{"formula": "ordered Hg0.5Zn0.5S", "sg": "#186", "xc": "PBEsol", "lowest Γ-point phonon frequency excluding acoustic modes (imaginary reported as negative) [cm⁻¹]": 24.13}
{"formula": "AgCuAl2", "sg": "#10", "xc": "PBE", "lowest Γ-point phonon frequency excluding acoustic modes (imaginary reported as negative) [cm⁻¹]": 96.45}
{"formula": "SnPbO2", "sg": "#99", "case": "(001) biaxial strain, ε = -4.5%", "xc": "PBE+D3(BJ)", "lowest Γ-point phonon frequency excluding acoustic modes (imaginary reported as negative) [cm⁻¹]": 101.4}
{"formula": "ZrTiSiN", "sg": "R3m", "xc": "PET-OMat-S (machine-learned potential)", "lowest Γ-point phonon frequency excluding acoustic modes (imaginary reported as negative) [cm⁻¹]": 145.0}
{"formula": "RuCu", "sg": "#12", "xc": "MACE-MPA-0 (machine-learned potential)", "lowest Γ-point phonon frequency excluding acoustic modes (imaginary reported as negative) [cm⁻¹]": 105.1}
{"formula": "Nb3W3PtAl", "sg": "#146", "xc": "SevenNet-l3i5 (machine-learned potential)", "lowest Γ-point phonon frequency excluding acoustic modes (imaginary reported as negative) [cm⁻¹]": 70.95}
{"formula": "L11 NiCu", "sg": "#166", "xc": "EAM (force field)", "lowest Γ-point phonon frequency excluding acoustic modes (imaginary reported as negative) [cm⁻¹]": 120.4}
{"formula": "YSc2Ga3N6", "sg": "#156", "xc": "PET-OMAD-S (machine-learned potential)", "lowest Γ-point phonon frequency excluding acoustic modes (imaginary reported as negative) [cm⁻¹]": -92.90}
{"formula": "YAl4N5", "sg": "#71", "xc": "PET-OMAD-S (machine-learned potential)", "lowest Γ-point phonon frequency excluding acoustic modes (imaginary reported as negative) [cm⁻¹]": -215.2}
{"formula": "InAlAsSb", "sg": "P3m1", "case": "+1.5% biaxial strain in the (10-10) plane, other dimensions held", "xc": "SevenNet-0 (machine-learned potential)", "lowest Γ-point phonon frequency excluding acoustic modes (imaginary reported as negative) [cm⁻¹]": 56.56}
{"formula": "Zr10Al3As3", "sg": "#189", "xc": "SevenNet-0 (machine-learned potential)", "lowest Γ-point phonon frequency excluding acoustic modes (imaginary reported as negative) [cm⁻¹]": 53.12}
{"formula": "ordered In0.5Ga0.5S", "case": "nanosheet, strained -2% along both in-plane axes", "xc": "PBE", "lowest Γ-point phonon frequency excluding acoustic modes (imaginary reported as negative) [cm⁻¹]": 54.07}
{"formula": "ordered AlP0.5As0.5", "sg": "#160", "case": "+2% equibiaxial strain in (0001), other strain components zero", "xc": "PBEsol", "lowest Γ-point phonon frequency excluding acoustic modes (imaginary reported as negative) [cm⁻¹]": 89.03, "⟨ε∞⟩": 9.069}
{"formula": "Na2H2AsCl", "sg": "#6", "xc": "PET-OMat-S (machine-learned potential)", "lowest Γ-point phonon frequency excluding acoustic modes (imaginary reported as negative) [cm⁻¹]": -1971}
{"formula": "half-Heusler LaPtBi", "xc": "PBE", "lowest Γ-point phonon frequency excluding acoustic modes (imaginary reported as negative) [cm⁻¹]": 80.41}
{"formula": "D022 NbAl3", "sg": "#139", "xc": "r2SCAN", "lowest Γ-point phonon frequency excluding acoustic modes (imaginary reported as negative) [cm⁻¹]": 175.1}